First-principles data

Q: What does r²SCAN give for a substitutional cadmium impurity at the indium site (site 1 of 2) in tetragonal Mg12AuIn3 [No. 123] (1 of 6 replaced)?
A: The a is 4.409 angstrom, the c-axis length is 17.52 angstrom, the ⟨d⟩ from the doped site to its 12 NNs is 3.129 angstrom and the ΔV_atom/V_atom is -0.404 %.

Task: estimate the PBEsol result for cubic Zr6InAl [No. 200].
Answer: a 5.527 angstrom